DFT (PBE) run on ordered Hf0.5Zr0.5O2 (space group No. 88) finished: mean electronic relative permittivity = 5.318, long-wavelength refractive index (mean over directions) = 2.306, birefringence (extraordinary less ordinary index) = -0.114
PBE+D3(BJ) run on MgAl4 (space group P-1), Zn substituting for Mg, 1 in 7 (remark: doubtful: it includes the strain energy of another functional's geometry) finished: substitution energy = -0.1 eV
LAK run on niobium titanium sulfide (NbTiS4) (space group No. 187), neutral niobium on the titanium site, calculated in a cell of 24 atoms (remark: doubtful: the cells may differ in a second way, such as a distortion that only some of them made, so their differences needn't come from the stated change) finished: density of states within about 0.4 eV of the Fermi level = 0.577 states/eV per atom
hybrid DFT (HSE06) run on half-Heusler ScAuSn (space group No. 216), (110) slab, 11.5 Å thick film finished: work function = 4.1 eV